When VFe4AlSi2 (R-3m) is calculated with r2SCAN+rVV10 (remark: doubtful), the electron effective mass is 2.06 m_e.

When HfWSi (Pnma) is calculated with PET-OMat-S (machine-learned potential) (remark: without LO-TO splitting), the highest zone-center phonon is 400 cm-1.

When ZrGaAl (P4/nmm) is calculated with GGA-PBEsol, the formation energy is -0.55 eV/atom.

We ran GGA-PBEsol on In2Al4N5P (P3m1) and found that its bulk modulus is 145 GPa.